Simulation summary

A C atom (in C11H24HfN3; bonded to H, 2 C and Hf; one of 5 alike) of reacted HfCp(NMe2)3 (turned into C11H24HfN3 (with H from the slab, on O)) on SiO2 (amorphous, 4.1 surface OH per nm²) (adsorbed at an areal density of 0.69/nm²) was studied in PBEsol ΔSCF on r²SCAN+rVV10 geometries (remark: not checked against measurements; one small patch, and a learned potential made the glass; the surface is metastable, as it has a lower form; other products may be lower), where its shift in carbon 1s binding energy from that of carbon bonded to H, 2 C and Hf in gaseous cyclopentadienyltris(dimethylamido)hafnium equals 0.20 eV.